Calculated properties

Compound  System  Method  Remark  Initial-state contribution to the O 1s binding energy shift from the average over O atoms in the defect-free film [eV]  Initial-state O 1s core-level binding energy shift relative to the same atom in the defect-free structure [eV]
amorphous Ga-Zn oxide (Ga:Zn = 5:1)  O atom (bonded to 1 Ga and 3 Zn; 3.08 Å from the defect) at interstitial H (charge -1; as a hydroxyl; nearest metals Ga at 2.5 Å, Ga at 2.5 Å, Ga at 2.5 Å, Zn at 2.6 Å and Ga at 3.2 Å)  DFT-r2SCAN  not checked against measurements; a learned potential made the glass; metals trap two of the electrons; without the cell's charged background, about 0.2 eV higher per unit of positive charge; with the core hole its sign may differ  -0.53  0.02
amorphous phase of In-Ga-Zn-O with 1:2:1 cation stoichiometry  O atom (bonded to 2 Ga and 1 Zn; 3.41 Å from the defect) at an O vacancy with one H 3.9 Å away (charge -1; as H on metal; the missing O was bonded to 1 In and 2 Ga; the metals nearest to the vacant site are In at 1.4 Å, Ga at 1.7 Å, Zn at 2.2 Å, Ga at 2.8 Å and Zn at 3.6 Å)  DFT-r2SCAN  not checked against measurements; a learned potential made the glass; metals trap two of the electrons, and in HSE06 such forms are almost never as stable as charge +1; without the cell's charged background, about 0.2 eV higher per unit of positive charge; with the core hole its sign may differ  0.14  -0.20